Computed values

Q: What does rVV10 give for monoclinic ordered GaSe$_{0.75}$S$_{0.25}$ (space group Cm, No. 8)?
A: The computed E$_{gap}$ is 0.52 eV.

Q: What does DFT (PBEsol) give for the (11-20) facet of trigonal Ge$_{4}$Si$_{3}$C (space group P3m1, No. 156) (3.7 Å thick film)?
A: The E$_{surf}$ is 0.62 J/m2.

Task: estimate the DFT (PBEsol) result for LiAgCl2 (space group R3m).
Answer: cell volume per atom 22.9 Å³/atom

Q: What does Stillinger-Weber (force field) give for orthorhombic ordered Cd$_{0.4}$Zn$_{0.6}$Se$_{0.8}$Te$_{0.2}$ (space group Imm2, No. 44)?
A: The cell volume per atom is 25.7 Å³/atom.

Task: estimate the hybrid DFT (HSE06) result for the (0001) facet of hexagonal-diamond germanium (space group P6$_{3}$/mmc, No. 194) (H-terminated 6.7 Å slab).
Answer: electron affinity 3.84 eV

Q: What does DFT-LDA give for In$_\text{Mo}$ (next to 6 Te) in trigonal ordered W$_{0.5}$Mo$_{0.5}$STe (space group P3m1, No. 156) (16.7% In doping) (remark: doubtful)?
A: The total spin moment per cell is 0.075 μB and the maximum local spin moment is 0.015 μB.

Q: What does DFT-LDA give for neutral Mo$_\text{Te}$ (site 1 of 3) in trigonal ordered W$_{0.5}$Mo$_{0.5}$Se$_{0.5}$Te$_{1.5}$ (space group P3m1, No. 156) (24-atom host supercell, chemical potentials taken from the elemental phases) (remark: doubtful: it includes the strain energy of another functional's geometry)?
A: The E$_{f}$ is 4.09 eV.

Q: What does AM05 give for MoWSi4 (space group Cmmm)?
A: The electronic density of states near the Fermi level (within about 0.4 eV) is 0.132 states/eV per atom.